* BaMnF4 [Cmc21]: r²SCAN+U E_f -3.58 eV/atom
* CdZnTeSe [R3m]: DFT-r2SCAN shear modulus G 20 GPa, Young's modulus 52 GPa
* HfFe6Ga6 [Immm]: DFT-r2SCAN bulk elastic modulus 139 GPa
* Mg-Ni-Sn compound Mg₂Ni₂Sn [Immm]: r²SCAN+rVV10 bulk elastic modulus 92 GPa